[HSE06+D3] Mg2Sn2AsP3 (space group C2): formation energy = -0.37 eV/atom
[r²SCAN] Bi10Te3 (space group R-3m): formation energy = 0.01 eV/atom
[optB86b-vdW] LaN2Th (space group R-3m): formation energy = -1.68 eV/atom
[r²SCAN] monoclinic barium iridium trioxide (space group C2/m): formation energy = -1.82 eV/atom
[r2SCAN+rVV10] niobium tetratelluride (NbTe4) (space group P4/ncc): formation energy = -0.39 eV/atom
[r2SCAN+U] GdCuO3 (space group R-3c): formation energy = -2.20 eV/atom
[r²SCAN] defect chalcopyrite zinc gallium telluride: formation energy = -0.47 eV/atom
[r²SCAN] GeS2Sc4 (space group Cmcm): formation energy = -1.54 eV/atom
[r2SCAN+rVV10] AlGaMgTe4 (space group I-4): formation energy = -0.63 eV/atom
[r2SCAN+rVV10] La3SnTe2 (space group C2/c): formation energy = -1.60 eV/atom
[r²SCAN] As4Fe (space group C2/m): formation energy = -0.07 eV/atom
[r2SCANh] BaGa2S6Si (space group P1): formation energy = -1.26 eV/atom
[r²SCAN] C2Ta2Zr (space group Immm): formation energy = -0.76 eV/atom
[r²SCAN] Hf3N4Sr (space group P6_3/mmc): formation energy = -1.76 eV/atom
[HSE] LaGaTe2 (space group Pmc21): formation energy = -1.22 eV/atom
[r²SCAN] CaPtSn (space group Pnma): formation energy = -1.00 eV/atom